- Li$_3$MoO$_4$(001) surface [I$\bar{4}$2m]: r2SCAN+U surface energy per unit area 0.47 J/m^2
- La$_2$Pd$_2$Sn [P4/mbm]: r²SCAN average volume per atom 24.8 Å³ per atom
- CuVMoTeO$_8$(20$\bar{1}$) surface [P$\bar{1}$], on: cation: r²SCAN H$_2$O adsorption energy at a metal or metalloid cation site -0.64 eV, NH$_3$ adsorption energy at a metal or metalloid cation site -0.93 eV, cation-site adsorption energy of H$_2$O relative to that of NH$_3$ 0.29 eV
- ThOs$_2$P$_2$ [P3$_2$21]: r2SCAN+rVV10 (remark: another defect is cheaper) formation energy E$_f$ of the most favorable swap defect between two different elements 8.18 eV
- Y$_2$MgRh$_2$ [P4/mbm]: RPBE (remark: −0.75 eV and −1.02 eV on other faces) E$_{ads}$(N) from RPBE -0.78 eV
- RbAl$_2$SbTe$_2$ [P$\bar{4}$m2]: HSE06+D3 theoretical minimum direct energy gap 1.83 eV, theoretical band gap including spin-orbit coupling 1.61 eV, density ρ 4.58 g/cm3, decomposition energy (negative if stable) 46 meV per atom
- MgBeSi$_2$As$_4$ [I$\bar{4}$]: HSE06 theoretical minimum direct energy gap 1.79 eV, theoretical band gap including spin-orbit coupling 1.69 eV
- Li2Tl3AgIn6Se12 [Cm]: r2SCAN+rVV10 modulus of rigidity 11 GPa, modulus of elasticity 31 GPa
- Mg$_2$Be$_3$(PO$_4$)$_3$(OH) [Ccc2]: r²SCAN net magnetization 0.00 μB/atom
- Tl2WO6 [Aea2]: r²SCAN density ρ 9.47 g/cm3, decomposition energy (negative if stable) 47 meV per atom, cohesive energy of the solid 4.66 eV atom⁻¹
- TlSbTeO$_6$ [P$\bar{3}$1c]: r²SCAN ΔE$_f$ -1.23 eV atom⁻¹
- Li$_6$InN$_3$ [P$\bar{1}$]: r2SCANh average volume per atom 10.7 Å³ per atom
- CaLuHfN$_3$ [P3$_1$12], neutral V$_{\mathrm{N}}$ center, in the nitrogen-rich limit: r²SCAN E$_f$ 3.44 eV
- I-Cu$_2$WS$_4$: r2SCANh net magnetization 0.00 μB/atom
- gamma-In$_2$Se$_3$ [P6$_1$]: HSE06+D3 net magnetization 0.00 μB/atom
- Ag$_7$CdMnIn$_7$Te$_{12}$Se$_4$ [P1]: r2SCAN+rVV10 average volume per atom 31.8 Å³ per atom